- tricarbonyl(1,3-cyclohexadiene)ruthenium adsorbed on Ru(0001), with a quarter layer of O in hcp hollows (2×2), undissociated, 0.99 molecules/nm²: r2SCAN+rVV10 nearest adsorbate Ru–surface Ru bond distance 2.72 Å, shortest bond from adsorbate C to surface Ru 2.16 Å, shortest bond from adsorbate O to surface Ru 2.15 Å, largest adsorption-induced change in C-O bond length 0.096 Å, largest adsorption-induced change in Ru-C bond length 0.082 Å, largest change in C-C bond length on adsorption -0.011 Å